Computed values

## Co$_2$Ge (Pnma), ferromagnetic configuration
LDA results
mean density of states in a window of roughly ±0.4 eV centred on E$_F$: 1.182 states/eV per atom
spin polarisation in the vicinity of the Fermi level: -8.73 %
highest spin magnetic moment among all atomic sites: 0.314 Bohr magnetons

## ordered Cs$_{0.5}$K$_{0.25}$Rb$_{0.25}$Mg$_{0.5}$Cd$_{0.5}$Sb (Fmm2), -1.2% uniaxial strain parallel to [100]
TASK results
computed lowest direct bandgap: 1.353 eV

## Ni2S (Cmcm)
HSE06 results
computed E$_g$: 0.00 eV

## Na$_4$O$_5$U (I4/m)
HSE06 results
computed E$_g$: 4.11 eV